First-principles data

At the r2SCAN meta-GGA level, Th₆Sn₂As (thorium tin arsenide) [P6̄2m, no. 189] shows a net spin moment of 0.00 μB/atom. At the r2SCAN meta-GGA level, LaPd2Te2 [Pnma] shows an intermediate-to-maximum principal plasma frequency ratio of 0.45, an integrated solar absorptance A_sol of an optically flat surface of 57 %, a T_vis (daylight, 10 nm thick film) of 30 %, a plasmonic quality factor −ε1/ε2 at 633 nm of 0.00, a reflectance at 633 nm of 41 % and a polarization contrast in reflectance at 633 nm of 15 points. According to r2SCAN meta-GGA, Tm₃Os intermetallic [Pnma, no. 62] has a G-modulus of 35 GPa and a Young's modulus of 92 GPa. According to r2SCAN meta-GGA, BaFeO4 [I41/a] has a net spin moment of 0.00 μB/atom. According to anisotropic Eliashberg theory in r²SCAN, Pr₂NI [P6₃/mmc, no. 194] has a Tc (anisotropic Eliashberg, r2SCAN) of 0.0 K. At the r²SCAN, from the Fermi surface level, Sc₂GaAs (scandium gallium arsenide) [Cmcm, no. 63] shows a mean free-carrier plasma frequency ωpl of 2.83 eV. According to the Boltzmann equation for a metal (on r²SCAN's electron-phonon coupling, with PBEsol's spin-orbit correction), Zr₂PtSi₂ (zirconium platinum silicide) [Immm, no. 71] has a r2SCAN electron mean free path at 300 K, including any spin-orbit correction of 6.5 nm, a ρph(300 K) from r2SCAN with any SOC correction of 23.45 uOhm cm, a ρ(300 K) for 8 nm × 8 nm wire (r2SCAN, SOC-corrected where applicable) of 30.1 uOhm cm, a r2SCAN Drude scattering time τ of electrons at 300 K, including any SOC correction of 12.4 fs, a resistivity along the most resistive direction divided by that along the least resistive (r²SCAN, any spin-orbit correction included) of 1.99 and a phonon-limited resistivity at 300 K along the most conductive direction (r2SCAN, with any spin-orbit correction) of 17.86 uOhm cm. According to r2SCAN meta-GGA, Ba₂La₃Ti₃NbO₁₅ [P3c1, no. 158] has a thermal-conductivity-weighted median phonon mean free path at 300 K from r2SCAN BTE calculations of 9.9 nm and a four-phonon scattering rate of heat-carrying phonons normalized to their total rate at 300 K (Boltzmann equation, r2SCAN functional) of 13.6 %. At the r2SCAN meta-GGA level, IrCu intermetallic [P4/nmm, no. 129] shows a net spin moment of 0.00 μB/atom. At the r²SCAN+rVV10 level, CsNbCl₆ (cesium niobium chloride) [C2/c, no. 15] shows a G-modulus of 9 GPa and a Young's modulus of 21 GPa. At the HSE06, on the structure from r²SCAN level, rosiaite-type PbSb₂O₆ shows an optical dielectric constant ε∞ calculated with HSE06 of 3.89. At the r2SCAN meta-GGA level, CrAl₇ intermetallic [Cmmm, no. 65] shows a bulk modulus B of 96 GPa.